surface of dried amorphous SiO2, with exposed Si atoms under strain and 1.4 free OH per square nanometre, O atom (bonded to C and Si, and to Si of the surface; O-C 1.43 Å, O-Si 1.85 Å, O-surface Si 1.87 Å) of intact adsorbed Si(nPr)(OMe)3, adsorbed at a surface density of 0.69 × 10¹⁴ per cm²; PBEsol ΔSCF on r2SCAN+rVV10 geometries (remark: its lab check passed, but had no case like this; one small patch, and a learned potential made the glass; the surface is metastable, as it has a lower form); core-level O 1s binding energy (from the vacuum level of the adsorbate-free surface, calibrated to one measured line) 539.07 eV; core-level O 1s binding-energy shift (relative to the substrate's own line) 0.90 eV